Calculated properties

* Ta in place of one Mo atom 2.4 Å below the Si-terminated Mo3Si(110) surface: BEEF-vdW on rescaled rev-vdW-DF2 geometries (remark: the same calculation in rev-vdW-DF2 missed its lab check on pure metals) energy to replace one molybdenum atom with tantalum using the elemental solids as reservoirs -0.08 eV, segregation energy relative to the equivalent site 4.1 Å below the surface (negative if this site is favored) 0.07 eV
* GaAs(110), with one OH on each top Ga and one H on each top As, etch step *Ga + *AsH + HF(g) + HF(g) → *Ga-F + *AsH-H + HF(g) (HF splitting its H-F bond over Ga and AsH, with a second HF as the proton's relay), cell area 1.35 nm²: HSE06-D3(BJ)//r2SCAN+rVV10 (remark: not checked against measurements; a better way to the gas may need less; the surface is metastable, as it has a lower form) effective activation energy Ea,eff (largest uphill climb from any state to a later one, desorption included) 2.85 eV
* HBr adsorbed on Br-precovered Mo(110) with 3.6 Br atoms per nm², A = 1.12 nm²: rev-vdW-DF2 nearest surface Mo distance from adsorbate Br 2.73 Å, Br-H bond length of the adsorbed species 1.51 Å
* amorphous SiO2 with 4.1 OH per 100 Å² of surface, reaction O-H* + MoO2Cl2 → O-MoO2Cl* + HCl at a full inhibitor layer of 2,2,6,6-tetramethyl-3,5-heptanedione (enol) (bound by Hthd + OH* → C11H19O2* + H2O; 1.4 per nm²), less one molecule per cell,, at a gas pressure of 10 Pa, in a 1.45 nm² simulation cell: transition-state theory on r2SCAN+rVV10 (remark: not checked against measurements; one patch of a glass that a learned potential made; the slab has a lower form; with estimated vibrations) log10 k_des (k_des in s⁻¹) for the gaseous product at 400 °C 12.7, log10 of the reaction probability per surface collision at 400 °C -1.7
* freestanding (100)-oriented brookite (Pbca) TiO2 film 6 cation layers thick, indices referred to a 9.2 × 5.4 × 5.1 Å cell, 1 O adsorbed as peroxide per 28 Å² surface cell on each side: r2SCAN+rVV10 (remark: not checked against measurements) interlayer relaxation between cation layers 1 and 2 relative to the bulk (numbered from the surface, averaged over both faces) -3.4 %, interlayer relaxation between cation layers 2 and 3 relative to the bulk (numbered from the surface, averaged over both faces) 0.2 %, interlayer relaxation between cation layers 3 and 4 relative to the bulk (numbered from the surface, averaged over both faces) -1.0 %
* amorphous Al2O3 on an amorphous InGaZnO4 substrate, O atom (bonded to 1 H at 0.98 Å, 1 Ga at 1.88 Å and 1 Zn at 2.02 Å; bonded to the added H; 2.2 Å into the amorphous InGaZnO4 from the interface) at Si on Ga's site with added H (charge +2; 2.2 Å into the amorphous InGaZnO4 from the interface) in a stack: r2SCAN ΔSCF on HSE06 geometries (remark: atoms' shifts narrowly missed their lab check; one small model of the interface; includes a wider rearrangement of the stack) ΔBE(O 1s) vs. the interior mean of defect-free amorphous InGaZnO4 1.78 eV
* beta-Ga2O3 (space group C2/m), Sr on Ga's site, in its lowest form at each charge: DFT (r2SCAN) (remark: not checked against measurements) minimum principal component of the elastic dipole tensor, charge state -1, Fermi level at the valence band maximum (positive for expansion) 17.4 eV, elastic dipole P_mid (intermediate eigenvalue, positive for outward expansion of the crystal), charge -1, EF = VBM 19.8 eV, highest elastic dipole principal value for the defect with charge -1, Fermi level at the top of the valence band (expansion positive) 24.4 eV
* N_O in amorphous In-Zn oxide (In:Zn = 1:3), O site with initial bond lengths O–Zn = 1.93, 1.96, 2.19 Å and O–In = 2.17 Å: DD-PBE0 (remark: a learned potential made the glass; not checked against measurements, and a related check on crystals missed; one site in one model) charge-state transition level (+/-) under the CBM 0.74 eV, charge-state transition level (+/-) referenced to the VBM 2.04 eV
* a shorted capacitor of tetragonal (P4mm) BaTiO3 (001) between Pd(001) electrodes, 16 cation planes thick, ending in TiO2 below and BaO above, fcc Pd strained to fit the film, abrupt single-domain model, polarized toward the top interface: RPBE on r2SCAN+rVV10 geometries (remark: not checked against measurements) normal component of the electric field within the film (negative if directed against the polarisation) 0.5 MV/cm
* amorphous In-Ga-Zn-O (In:Ga:Zn = 4:1:1), O atom (bonded to 1 In and 2 Ga; 2.47 Å from the defect) at an O vacancy holding one H (charge -1; as H on metal; the missing O was bonded to 1 In and 2 Ga; nearest metals Zn at 1.7 Å, In at 1.8 Å, In at 2.3 Å, In at 2.4 Å and Ga at 3.5 Å): HSE06 on r2SCAN geometries (remark: such values missed their lab check; a learned potential made the glass; metals trap two of the electrons, and in HSE06 such forms are almost never as stable as charge +1) ¹⁷O quadrupole coupling C_Q (eQV_zz/h) 4.62 MHz
* alpha-Al2O3 (space group R-3c), As on O's site, charge 0, spin 1/2, about C2 symmetry, nucleus: O with 4 Al at 1.86 to 2.05 Å, 2.74 Å from the atom with the most spin, mean of 2 alike: PBEsol on HSE06 geometries isotropic ¹⁷O hyperfine constant A_iso -11.2 MHz, ¹⁷O dipolar hyperfine coupling T (A∥ = a_iso + 2T) -5.07 MHz, ¹⁷O quadrupole coupling constant 3.22 MHz, local spin population from Voronoi analysis 0.035 electrons
* MoN (molybdenum mononitride) (space group Pnma), vacancy-mediated Si diffusion, substituting for Mo, with an Mo vacancy partner, cell setting b < c < a: RPBE on r2SCAN geometries (remark: not checked against measurements; the perfect host can distort, which makes this less sure; a structure wasn't relaxed in its final electronic state; may not be converged with the cell's size) Eb(solute–vacancy), with Eb > 0 for attraction 1.25 eV
* Ti-doped monoclinic Hf0.5Zr0.5O2 (P21/c) with 6.25% of cation sites substituted, Hf15Zr15Ti2O64 SQS supercell, one configuration, matched to the polar phase's (001) plane at +1% biaxial strain, own lowest-energy orientation: DFT (r2SCAN) (remark: not checked against measurements) tr(ε^S)/3 (static, relative) 21.1, out-of-plane static permittivity at fixed strain, long axis along the film normal and twofold axis in plane 17.2, average ion-clamped dielectric constant ε∞ 4.85, lowest principal clamped static permittivity ε^S 16.7, intermediate principal low-frequency dielectric constant at constant strain, ionic plus electronic 23.2, maximum principal static dielectric constant, strain-clamped 23.4
* a shorted capacitor of wurtzite Al0.75Y0.25N (0001) between N-ended NbN(111) electrodes, 8 cation planes thick, ordered alloy with zigzag chains of the rarer cation, rock-salt NbN strained to fit the film, abrupt single-domain model: LDA on r2SCAN+rVV10 geometries (remark: the same calculation in r2SCAN+rVV10 missed its lab check; the electrode is strained by up to 7.4%; an electrode reconstructed; includes any change in the interface's bonding) ferroelectric modulation of the electron barrier height (polarisation away from minus towards the electrode) 0.28 eV
* substitutional Sn on an Ga site with added H near the amorphous HfO2/amorphous InGaZnO4 interface, 6.2 angstroms inside the InGaZnO4 (amorphous) from interface 1: TASK (remark: one site in one model; a metastable level in HSE06; the glass itself may hold the carrier; the same calculation in HSE06 missed its lab check) +1/0 CTL referenced to the VBM of amorphous InGaZnO4 1.54 eV
* silicon-I, Pt–C defect pair (Pt_Si–C_i), charge -1, spin 1/2, about Cs symmetry, nucleus: Si with 4 Si at 2.34 to 2.36 Å, 5.27 Å from the atom with the most spin, mean of 2 alike: DD-PBE0 on HSE06 geometries local spin population from Voronoi analysis 0.014 electrons